Calculated properties

Compound, Space group, System, Theory, Remark, ΔE_sub [eV]
wurtzite BP, P63mc, "Mn substituting for B, 1 in 36", PET-OMat-S (machine-learned potential), -, 3.0
ordered CdS₀.₅Se₀.₅, "Pmm2, #25", "substitutional Cl on the S site (ClS) (site 2 of 2), 1/6 substitution", MACE-MPA-0 (machine-learned potential), -, -0.1
Ba2 Ge3 Mg6, "P31m, #157", "substitutional Si on the Ge site (SiGe), 1/9 substitution", HSE06, -, 0.5
N4 Zr3, "R-3m, #166", "substitutional C on the N site (CN) (3-fold site), 1/28 substitution", PBEsol, -, 3.2
Si3 Ta5, "Fmmm, #69", "substitutional Ag on the Ta site (AgTa) (11-fold site), 1/20 substitution", HSE06, -, 3.0
Co1 Sn2, "I4/mcm, #140", "substitutional Al on the Co site (AlCo), 1/8 substitution", SOGGA11, doubtful: it includes the strain energy of another functional's geometry, 0.5
ordered CdS₀.₂₅Te₀.₇₅, "Pmm2, #25", "substitutional Sb on the Cd site (SbCd) (next to 4 Te), 1/16 substitution", rMS-RPBEl, doubtful: it includes the strain energy of another functional's geometry, 2.4
Zr2PdNiCu2In2, P-4m2, "Cd substituting for Cu (site 2 of 2), 1 in 8", r2SCAN, -, 0.4
Ag1 Au3 Ba2 Ga4, "C222, #21", "substitutional Ca on the Ba site (CaBa), 1/6 substitution", r2SCAN, -, 0.2
ordered Mg₂Si₀.₂₅Sn₀.₇₅, "Pm-3m, #221", "substitutional Ga on the Sn site (GaSn), 1/6 substitution", PBEsol, -, 0.4
ScPd4As2, P42/mnm, "Si substituting for As, 1 in 8", HSE06, -, -0.5
L12 TiAl₃, "Pm-3m, #221", "substitutional Mo on the Al site (MoAl), 1/24 substitution", r²SCAN+rVV10, -, -0.1
AuSb, Pnma, "Bi substituting for Sb, 1 in 16", PBEsol, -, 0.0
Sr4FeSbO8, Cmmm, "As substituting for O (next to 1 Fe), 1 in 16", PBEsol, not the ground state, 5.0
CaSnF6, Fm-3m, "In substituting for Sn, 1 in 4", vdW-DF, doubtful: it includes the strain energy of another functional's geometry, 2.8
D022 TaAl₃, "I4/mmm, #139", "substitutional Pb on the Ta site (PbTa), 1/9 substitution", r²SCAN-L, doubtful: it includes the strain energy of another functional's geometry, 4.7
Fe1 In5 La1, "P4/mmm, #123", "substitutional Hg on the In site (HgIn) (12-fold site), 1/20 substitution", HSE06, not the ground state; doubtful: it includes the strain energy of another functional's geometry, -0.1
B6 V2 W1, "P6/mmm, #191", "substitutional Ti on the vanadium site (Ti_V), 1/6 substitution", PBEsol, -, -1.2
Pb8S7Se, Cmmm, "I substituting for S (site 2 of 3), 1 in 14", LDA, doubtful, 0.5
Mo2 S7 Te1 Ti2, "P3m1, #156", "substitutional Bi on the Ti site (BiTi) (3-fold site), 1/8 substitution", LDA, doubtful: it includes the strain energy of another functional's geometry, 4.3
As2 Cl9 Cs3, "P-3m1, #164", "substitutional Rb on the Cs site (RbCs) (site 2 of 2), 1/6 substitution", SevenNet-0 (machine-learned potential), -, 0.2
Mo2V2S5Te3, P3m1, "Sb substituting for Te (site 1 of 3), 1 in 9", r2SCAN, doubtful: it includes the strain energy of another functional's geometry, 0.8
Ge1 H3 K1, "Pm, #6", "substitutional Sn on the Ge site (SnGe), 1/6 substitution", PET-OMat-S (machine-learned potential), -, 0.4
Li1 N2 U1, "I4₁/amd, #141", "substitutional C on the N site (CN), 1/16 substitution", PBEsol, -, 2.7
YbRh2Si2, I4/mmm, "Pd substituting for Rh, 1 in 10", HSE06, -, 0.9
Cu7 Ni1 Zn4, "P-1, #2", "substitutional Au on the Cu site (AuCu) (next to 7 Cu, 2 Ni and 3 Zn), 1/14 substitution", SevenNet-0 (machine-learned potential), -, 0.0
Hf4 Pd1 Pt1, "P4/mmm, #123", "substitutional Al on the Pt site (AlPt), 1/4 substitution", PET-OMat-S (machine-learned potential), -, 1.8
B2 VRu, Pm-3m, "Ni substituting for V, 1 in 16", PBEsol, -, -0.4
Si1 Ta2, "I4/mcm, #140", "substitutional Be on the Si site (BeSi), 1/8 substitution", r²SCAN+SOC, doubtful: it includes the strain energy of another functional's geometry, 0.7
Ca4AuGa3, Pmm2, "Pt substituting for Au, 1 in 4", PBEsol, -, -0.4
Ag3 Mg3 Pd2, "P-62m, #189", "substitutional Mn on the Mg site (MnMg), 1/9 substitution", SevenNet-l3i5 (machine-learned potential), -, 1.2
TiGeO4, Pmc21, "Se substituting for O (next to 2 Ge and 1 Ti), 1 in 16", HSE06, doubtful: it includes the strain energy of another functional's geometry, 2.8